r2SCAN gives orthorhombic Zr2Fe2Al in Cmmm an EFG Vzz (Al) of -2.49 ×10²¹ V/m², an Al-site field-gradient asymmetry parameter of 0.01, a magnitude of the Al quadrupole coupling constant of 8.81 MHz and an Al NQR frequency ν_NQR (highest line) of 2.64 MHz.
r2SCAN gives orthorhombic EuNpO3 in Pnma a saturation magnetic polarisation Js of 1.50 T.
r2SCAN gives TlPtF6 in R-3 a shortest Pt–F bond length of 1.90 angstrom and a shortest Tl–F bond length of 2.19 angstrom.
r2SCAN predicts that monoclinic Sr3MoO6 in C2/m has a G-modulus of 34.2 GPa, a tensile modulus of 93.3 GPa, a Poisson ratio of 0.36, a crystallographic density Dx of 5.10 g/cm3, a bulk modulus of elasticity of 111 GPa and a universal anisotropy index (5G_V/GR + KV/KR − 6) of 6.7.
r2SCAN predicts that monoclinic BaZnTi2O6 in C2/c has an electron effective mass along a direction 14° from [10−1] of 2.4 m0 and an electron effective mass along a direction 8° from [101] of 4.2 m0.
r2SCAN+U predicts that rhombohedral BiFe2ScO6 in R3 has a shortest Fe–O bond length of 1.95 angstrom, a shortest Sc–O bond length of 2.14 angstrom and a shortest Bi–O bond length of 2.34 angstrom.
HSE06 gives orthorhombic niobium(IV) oxide in Pbca a magnitude of the largest Nb magnetic moment within atomic spheres of 0.46 μB.
r2SCAN predicts that Sr2RhRuO8 in P1 has a maximum spin moment within an atomic sphere of 0.84 μB.
r2SCAN gives cubic Ca12Zn6Al in Im-3 a number of electrons in occupied 3d states per Zn atom of 10, a centroid of the occupied Zn 3d PDOS (EF = 0) of -7.32 eV, a number of electrons in occupied 3p states per Al atom of 3.9 and a centroid of the occupied Al 3p PDOS (EF = 0) of -0.90 eV.
r2SCAN predicts that tetragonal Y3Co2Pd in P4/mmm has an ε2^inter(0.5 eV) of 12, an ε2^inter(0.75 eV) of 12, an ε2^inter(1 eV) of 13, an ε2^inter(1.25 eV) of 15, an ε2^inter(1.5 eV) of 22 and an ε2^inter(2 eV) of 17.
HSE06 predicts that triclinic BaSrLaBiO6 in P-1 has a theoretical direct band gap of 3.79 eV, a theoretical band gap with SOC of 3.49 eV and a theoretical minimum direct band gap with spin-orbit coupling of 3.83 eV.
r2SCAN+rVV10 predicts that monoclinic AgIn6Bi2 in P2_1/c has a number of electrons in occupied 6s states per Bi atom of 1.8, a centroid of the occupied Bi 6s PDOS (EF = 0) of -10.64 eV, a number of electrons in occupied 6p states per Bi atom of 3.0 and a centroid of the occupied Bi 6p PDOS (EF = 0) of -2.92 eV.
r2SCAN gives monoclinic La3Au4Zn2 in C2/m a shortest Au–Zn bond length of 2.60 angstrom and a shortest La–Au bond length of 3.20 angstrom.
r2SCAN predicts that tetragonal LaGdZn2Sb2O2 in P4mm has an energy separation to the next valence band of the same spin of 0.00 eV.
r2SCAN gives monoclinic Gd(OH)S in P2_1/m a net magnetic moment μ of 0.00 μB/atom.
r2SCAN+rVV10 gives triclinic C10H5FO3 in P-1 a 44 component of the elastic stiffness tensor in Voigt notation of 7.3 GPa, a 55 component of the elastic stiffness tensor in Voigt notation of 8.7 GPa, a 66 component of the elastic stiffness tensor in Voigt notation of 14.3 GPa, a 14 component of the elastic stiffness tensor in Voigt notation of 0.4 GPa, a 15 component of the elastic stiffness tensor in Voigt notation of 3.4 GPa and a 16 component of the elastic stiffness tensor in Voigt notation of -9.5 GPa.
r2SCAN predicts that orthorhombic NaEuPd2Sn4 in Amm2 has a ΔEf of -0.57 eV per atom.
r2SCAN predicts that tetragonal La2Zn4Ge3Si in P-4m2 has a partial DOS of La 5d states at EF per eV and La atom of 0.36, a partial DOS of La 4f states at EF per eV and La atom of 0.12, a partial DOS of Zn 3d states at EF per eV and Zn atom of 0.008, a partial DOS of Ge 4s states at EF per eV and Ge atom of 0.024, a partial DOS of Ge 4p states at EF per eV and Ge atom of 0.16 and a partial DOS of Si 3p states at EF per eV and Si atom of 0.26.
HSE06 gives trigonal RbAgZrBr6 in P-31c a theoretical direct band gap of 3.16 eV and a theoretical band gap with SOC of 3.12 eV.
r2SCAN predicts that bcc thorium has a partial DOS of Th 6d states at EF per eV and Th atom of 0.92 and a partial DOS of Th 5f states at EF per eV and Th atom of 0.35.
r2SCAN predicts that RuIr2Cu in P4/mmm has an ε2^inter(3 eV) of 18 and an ε2^inter(5 eV) of 6.2.
r2SCAN gives LaMnRu in Imma a theoretical band gap of 0.00 eV.
r2SCAN predicts that AgSCN in C2/c has an incompressibility of 23 GPa.
r2SCAN predicts that monoclinic Ta3Nb2W4 in C2/m has a DOS at the Fermi level of 0.75 per eV per atom.
r2SCAN gives tetragonal Hf5TaRh4 in P4/mmm a ρλ figure of merit along the worst transport axis of 45.8 ×10⁻¹⁶ Ω m².
r2SCAN gives orthorhombic BaPd2Au10 in Fmmm an ε2^inter(0.5 eV) of 53, an ε2^inter(0.75 eV) of 37, an ε2^inter(1 eV) of 40, an ε2^inter(1.25 eV) of 27, an ε2^inter(1.5 eV) of 18 and an ε2^inter(2 eV) of 14.
r2SCAN predicts that orthorhombic Nb6Sn5 in Immm has a ΔEf of -0.18 eV per atom.
HSE06 predicts that alpha-potassium gadolinium double tungstate has a theoretical direct band gap of 5.24 eV and a theoretical band gap with SOC of 5.20 eV. Experiment gives KGdW2O8 (C2/c) a band gap of 4.3 eV (single crystal).
r2SCAN+U+rVV10 predicts that rhombohedral MnSn3Br8 in R-3m has a modulus of the Mn atomic spin moment with SO coupling of 4.58 μB.
r2SCAN+rVV10 gives In3S4 in R-3m a shortest In–S bond length of 2.52 angstrom.
r2SCAN predicts that cubic Sr3Pd6Ga2 in Im-3m has an average Bader volume of Sr of 20.0 Å3, an average Bader volume of Pd of 21.5 Å3 and an average Bader volume of Ga of 18.3 Å3.
r2SCAN predicts that orthorhombic AuAl in Pnma has a real part of the dielectric function at 633 nm of -9.6 and an ε″(633 nm) of 24.